Q: What does r²SCAN+rVV10 shifted to the HSE06 gap give for SnSi2Te6 in C2/c?
A: The refractive index na at 589 nm is 3.72, the RI at 589 nm (along b) is 3.96 and the refractive index along c* at a wavelength of 589 nm is 4.41.

Task: estimate the r²SCAN+rVV10 shifted to the HSE06 gap result for La3MnGaSe7 in P63.
Answer: ordinary-ray index of refraction at a wavelength of 589 nm 2.90 and refractive index n in the crystallographic c direction at λ = 589 nm 2.91

Q: What does r²SCAN+rVV10 shifted to the HSE06 gap give for PbWO4I in C2/m?
A: The RI at 589 nm (along b) is 2.02, the refractive index at 589 nm in a direction 8° from the a axis is 2.12 and the refractive index at 589 nm nearly normal to the ab plane is 2.48.

Task: estimate the r²SCAN+U+rVV10 shifted to the HSE06 gap result for Tl2MoI2Cl4 in C2/m.
Answer: refractive index at 589 nm in a direction 12° from the a axis 2.36, refractive index (589 nm, 22° from c) 2.44 and RI at 589 nm (along b) 2.47

Q: What does r²SCAN shifted to the HSE06 gap give for Na2Ni2PaS4 in C2/m?
A: The refractive index (589 nm, 12° from c) is 2.67, the n (λ = 589 nm, E at 10° to b) is 3.18 and the refractive index at 589 nm in a direction 15° from the a axis is 3.35.

Q: What does r²SCAN+rVV10 shifted to the HSE06 gap give for C4H7O2N in P21?
A: The RI at 589 nm (along b) is 1.55, the refractive index (589 nm, 51° from c) is 1.61 and the refractive index at 589 nm in a direction 24° from the a axis is 1.66.

Q: What does r²SCAN shifted to the HSE06 gap give for K5TaO5 in C2/c?
A: The refractive index at 589 nm in a direction 45° from the a axis is 1.72, the RI at 589 nm (along b) is 1.72 and the refractive index (589 nm, 26° from c) is 1.75.

Q: What does r²SCAN shifted to the HSE06 gap give for Rb5InPb8 in R-3m?
A: The ordinary-ray index of refraction at a wavelength of 589 nm is 2.11 and the refractive index n in the crystallographic c direction at λ = 589 nm is 3.86.

Task: estimate the r²SCAN+rVV10 shifted to the HSE06 gap result for CH6N2OS in P21/c.
Answer: RI at 589 nm (along b) 1.69, refractive index (589 nm, 4° from c) 1.79 and refractive index at 589 nm nearly normal to the bc plane 1.85

Q: What does r²SCAN shifted to the HSE06 gap give for RbHg(OCN)3 in Pnma?
A: The refractive index na at 589 nm is 1.72, the RI at 589 nm (along b) is 1.51 and the refractive index n in the crystallographic c direction at λ = 589 nm is 1.83.

Q: What does r²SCAN+U shifted to the HSE06 gap give for Ca2AcUO6 in R3?
A: The ordinary-ray index of refraction at a wavelength of 589 nm is 1.97 and the refractive index n in the crystallographic c direction at λ = 589 nm is 1.96.

Task: estimate the r²SCAN+rVV10 shifted to the HSE06 gap result for NaBaLaBr6 in P-31c.
Answer: ordinary-ray index of refraction at a wavelength of 589 nm 1.77 and refractive index n in the crystallographic c direction at λ = 589 nm 1.76

Task: estimate the r²SCAN+rVV10 shifted to the HSE06 gap result for C11H12N4 in C2/c.
Answer: refractive index (589 nm, 35° from c) 1.54, refractive index at 589 nm in a direction 35° from the a axis 1.84 and RI at 589 nm (along b) 1.90

Q: What does r²SCAN shifted to the HSE06 gap give for La3SbO4Cl4 in Pmm2?
A: The refractive index na at 589 nm is 2.10, the RI at 589 nm (along b) is 2.09 and the refractive index n in the crystallographic c direction at λ = 589 nm is 2.03.

Q: What does r²SCAN shifted to the HSE06 gap give for KCuF5 in Imma?
A: The refractive index na at 589 nm is 1.96, the RI at 589 nm (along b) is 4.50 and the refractive index n in the crystallographic c direction at λ = 589 nm is 1.95.

Task: estimate the r²SCAN+rVV10 shifted to the HSE06 gap result for C11H16Cl2HgN4 in P-1.
Answer: refractive index (589 nm, 39° from c) 1.70, refractive index at 589 nm in a direction 39° from the a axis 1.76 and n (λ = 589 nm, E at 54° to b) 1.84

Q: What does r²SCAN+rVV10 shifted to the HSE06 gap give for C10H8BCl2N2 in P-1?
A: The n (λ = 589 nm, E at 52° to b) is 0.94, the refractive index at 589 nm in a direction 24° from the a axis is 1.24 and the refractive index (589 nm, 32° from c) is 1.95.

Q: What does r²SCAN shifted to the HSE06 gap with spin–orbit coupling give for Na4PbSi2Te6 in C2?
A: The refractive index along c* at a wavelength of 589 nm is 3.07, the RI at 589 nm (along b) is 3.47 and the refractive index na at 589 nm is 3.47.

Q: What does r²SCAN shifted to the HSE06 gap give for Na4(SeO4)2·3H2O in Fdd2?
A: The refractive index na at 589 nm is 1.58, the RI at 589 nm (along b) is 1.58 and the refractive index n in the crystallographic c direction at λ = 589 nm is 1.57.

Task: estimate the r²SCAN+rVV10 shifted to the HSE06 gap result for C5H8N2O4S in P21/c.
Answer: RI at 589 nm (along b) 1.53, refractive index (589 nm, 9° from c) 1.75 and refractive index at 589 nm nearly normal to the bc plane 1.94

Task: estimate the r²SCAN+rVV10 shifted to the HSE06 gap result for C8H22N8NiO10 in P-1.
Answer: n (λ = 589 nm, E at 52° to b) 1.50, refractive index (589 nm, 9° from c) 1.63 and refractive index at 589 nm in a direction 21° from the a axis 1.69

Q: What does r²SCAN+U shifted to the HSE06 gap give for CsNiO2 in C2/m?
A: The RI at 589 nm (along b) is 1.63, the refractive index at 589 nm in a direction 18° from the a axis is 1.96 and the refractive index (589 nm, 19° from c) is 2.35.

Q: What does r²SCAN+rVV10 shifted to the HSE06 gap give for Li2SrPbSb2 in P-3m1?
A: The ordinary-ray index of refraction at a wavelength of 589 nm is 4.97 and the refractive index n in the crystallographic c direction at λ = 589 nm is 5.14.

Task: estimate the r²SCAN+rVV10 shifted to the HSE06 gap result for H2BOF3·H2O in P21/c.
Answer: RI at 589 nm (along b) 1.39, refractive index at 589 nm in a direction 3° from the a axis 1.40 and refractive index at 589 nm nearly normal to the ab plane 1.42

Task: estimate the r²SCAN+rVV10 shifted to the HSE06 gap result for K2Pr4O2Cl9 in P21/m.
Answer: RI at 589 nm (along b) 1.80, index of refraction for 589 nm light polarized perpendicular to the bc-plane 1.83 and refractive index n in the crystallographic c direction at λ = 589 nm 2.54

Q: What does r²SCAN+rVV10 shifted to the HSE06 gap give for C11H9NO4 in P21?
A: The refractive index at 589 nm in a direction 37° from the a axis is 1.70, the RI at 589 nm (along b) is 1.75 and the refractive index (589 nm, 49° from c) is 1.96.

Q: What does r²SCAN+rVV10 shifted to the HSE06 gap give for Gd4CoCl5 in C2/m?
A: The n (λ = 589 nm, E at 16° to b) is 2.38, the refractive index at 589 nm nearly normal to the bc plane is 2.73 and the refractive index (589 nm, 16° from c) is 2.85.

Task: estimate the r²SCAN+U+rVV10 shifted to the HSE06 gap result for CrTiBr6 in C2/c.
Answer: refractive index n in the crystallographic c direction at λ = 589 nm 2.20, RI at 589 nm (along b) 2.34 and refractive index na at 589 nm 2.35

Task: estimate the r²SCAN shifted to the HSE06 gap result for wurtzite-stannite Cu2ZnSnS4.
Answer: refractive index na at 589 nm 2.72, RI at 589 nm (along b) 2.97 and refractive index n in the crystallographic c direction at λ = 589 nm 3.01
Experiment gives Cu2ZnSnS4 (I-4) a refractive index of 2.715 (at 400 nm, 300 K, spectroscopic ellipsometry) and a refractive index of 2.817 (at 590.4 nm, 300 K, spectroscopic ellipsometry).

Q: What does r²SCAN+U shifted to the HSE06 gap give for Ti4VO8 in P1?
A: The n (λ = 589 nm, E at 27° to b) is 2.60, the refractive index at 589 nm in a direction 17° from the a axis is 3.07 and the refractive index (589 nm, 64° from c) is 3.52.

Q: What does r²SCAN+rVV10 shifted to the HSE06 gap give for Sr2ScSb2 in Ibam?
A: The refractive index na at 589 nm is 3.10, the RI at 589 nm (along b) is 3.09 and the refractive index n in the crystallographic c direction at λ = 589 nm is 3.34.

Q: What does r²SCAN+rVV10 shifted to the HSE06 gap give for SrAl2As2 in R-3m?
A: The ordinary-ray index of refraction at a wavelength of 589 nm is 3.66 and the refractive index n in the crystallographic c direction at λ = 589 nm is 4.20.